rhombohedral AlBaF₆ (No. 166) by r²SCAN → stiffness coefficient c11 98.6 GPa, stiffness coefficient c12 55.2 GPa, stiffness coefficient c13 29.9 GPa, stiffness coefficient c33 126 GPa, stiffness coefficient c44 19.4 GPa, stiffness coefficient c14 -4.8 GPa
orthorhombic SnAg₂Se₃ (No. 43) by r²SCAN → r2SCAN band gap before spin-orbit correction 0.39 eV; vs measured: SnAg2Se3 (phase not stated): band gap = 0.81 eV (293 K, photoelectric measurements)
monoclinic Ni₂MgAs₂ (No. 12) by r²SCAN → stiffness coefficient c11 163 GPa, stiffness coefficient c12 83.0 GPa, stiffness coefficient c13 88.9 GPa, stiffness coefficient c22 186 GPa, stiffness coefficient c23 61.7 GPa, stiffness coefficient c33 163 GPa
monoclinic Al₂Zn₂Sc₃ (No. 12) by r²SCAN → DOS at EF 0.39 per eV per atom